Within DD-PBE0, an O vacancy holding two H in amorphous In-Ga oxide (In:Ga = 3:1) (averaged over sites) (remark: a learned potential made the glass; not checked against measurements) is found to have a ΔE per H for filling the vacancy from H$_{2}$(g), q = 0 (empty) → 0 (filled), E$_{F}$ = E$_{CBM}$ (negative = favorable) of 0.17 eV and a ΔE per H for filling the vacancy from H$_{2}$(g), q = +2 (empty) → 0 (filled), E$_{F}$ = E$_{CBM}$ (negative = favorable) of 0.25 eV.
Within HISS, an O vacancy holding one H in amorphous InGaZnO4 of low density (4.75 g/cm³) (mean over sites) (remark: a learned potential made the glass; not checked against measurements) is found to have a ΔE per H for filling the vacancy from H$_{2}$(g), q = 0 (empty) → +1 (filled), E$_{F}$ = E$_{CBM}$ (negative = favorable) of 0.11 eV and a ΔE per H for filling the vacancy from H$_{2}$(g), q = +2 (empty) → +1 (filled), E$_{F}$ = E$_{CBM}$ (negative = favorable) of -1.45 eV.